With PBEsol, we obtain for TaCu in P4/mmm a density of states within about 0.2 eV of the Fermi level of 0.838 states/eV per atom, a mean Fermi velocity of 5.225 10⁵ m/s, a Drude plasma energy (mean over directions) of 7.195 eV, a Drude plasma energy (in the basal plane) of 8.073 eV, a Drude plasma energy (along c) of 4.995 eV and a resistivity times mean free path, ρλ (mean over directions) of 6.021 10⁻¹⁶ Ω m².